Simulation summary

## the gas-phase reaction CH3CH(CH3)NC(CH3)NC(CH3)CH3 → CH3C(CH3)NC(CH3)N + CH3CHCH3
a collision-limit estimate on ωB97M-V//PBE0-D3(BJ) with Lindemann falloff results
remark: not checked against measurements
log10(k_max / s⁻¹) at 300 °C in 100 Pa N2, with k_max an upper bound on the rate constant: -8.3